Computed values

r2SCAN ΔSCF on r2SCAN+rVV10 geometries predicts that an N atom (bonded to 2 C and Si, and to Hf of the surface; one of 2 alike) of intact adsorbed SiH(NMe2)3 on monoclinic HfO₂ (1̄11) surface after fluorination (18.3 × 10¹⁴ F atoms/cm²) (coverage 0.76 per nm²) (remark: its lab check passed, but had no case like this; the surface is metastable, as it has a lower form; a bond of the surface opens) has a N 1s core-level binding energy (CLBE, from the surface's pre-adsorption vacuum level, aligned to one measured peak) of 406.60 eV.
HSE06 ΔSCF on r2SCAN+rVV10 geometries gives an N atom (bonded to 3 C, and to Zr of the surface) of intact adsorbed NMe3 on bare (1̄11) surface of monoclinic ZrO₂ (coverage 0.75 per nm²) (remark: its lab check passed, but had no case like this) a N 1s core-level binding energy (CLBE, from the surface's pre-adsorption vacuum level, aligned to one measured peak) of 405.43 eV.
r2SCAN ΔSCF on r2SCAN+rVV10 geometries gives a surface N atom (bonded to 2 Si, and to C of the adsorbate; 0.3 Å below the adsorbate-free surface's top heavy atom) beside reacted hexafluorobutadiene (split into C2F3 (on N and Si), C2F2 (on N and Si) and F (on Si)) on adsorbate-free β-Si₃N₄(0001) (coverage 0.67 per nm²) (remark: its lab check passed, but had no case like this; the surface is metastable, as it has a lower form; other products may be lower) a N 1s core-level binding energy (CLBE, from the surface's pre-adsorption vacuum level, aligned to one measured peak) of 404.05 eV, a XPS chemical shift of N 1s from the substrate component of 1.41 eV, an initial-state term of ΔEB(N 1s) relative to the substrate line of 1.05 eV and a final-state contribution to the N 1s core-level shift relative to the substrate peak of 0.36 eV.
PBEsol ΔSCF on r2SCAN+rVV10 geometries predicts that a surface N atom (bonded to 5 Ti, and to C of the adsorbate; level with the adsorbate-free surface's top heavy atom) beside intact adsorbed COS on TiN(100) (clean surface) (coverage 0.86 per nm²) (remark: its lab check passed, but had no case like this) has a N 1s core-level binding energy (CLBE, Fermi-level reference, aligned to one measured peak) of 398.08 eV and a XPS chemical shift of N 1s from the substrate component of 0.65 eV.
HSE06 ΔSCF on r2SCAN+rVV10 geometries gives a surface N atom (bonded to 3 Al, and to Al of the adsorbate; 1.7 Å below the adsorbate-free surface's top heavy atom) beside the adsorbed product of the step N-AlEt2* + N2H4 → N-AlEt(NHNH2)* + C2H6 (earlier: AlEt3 monomer binds at N-H and loses Et as C2H6) on AlN(10-10), with one NH2 on each top Al and one H on each top N (coverage 1.08 per nm²) (remark: its lab check passed, but had no case like this; the product may have lower forms) a N 1s core-level binding energy (CLBE, from the surface's pre-adsorption vacuum level, aligned to one measured peak) of 400.98 eV and a XPS chemical shift of N 1s from the substrate component of 0.04 eV.
PBEsol ΔSCF on r2SCAN+rVV10 geometries predicts that an N atom (in C8H17N2Ni; bonded to 2 C and Ni; accepting an H bond from O; one of 2 alike) of the adsorbed product of the step O-H* + Ni(iPr-amd)2 → O-Ni(iPr-amd)* + HiPr-amd (iPr-amd = N,N'-diisopropylacetamidinato) on α-cristobalite SiO₂(101) slab with single (Q3) silanols at a coverage of 4.9 nm⁻² (coverage 0.61 per nm²) (remark: its lab check passed, but had no case like this; the product may have lower forms) has a N 1s core-level binding energy (CLBE, from the surface's pre-adsorption vacuum level, aligned to one measured peak) of 403.85 eV.